[HSE06 hybrid DFT] rutile SnO2 in P42/mnm, S on O's site, charge +1, spin 1/2, about C2v symmetry, nucleus: Sn with 6 O at 2.04 to 2.08 Å, 4.85 Å from the atom with the most spin, mean of 4 alike (remark: this charge is never the stable one; the isotropic part lacks core polarization): isotropic ¹¹⁹Sn hyperfine coupling a = 11.7 MHz, axial ¹¹⁹Sn hyperfine coupling b (A∥ = a + 2b) = -1.38 MHz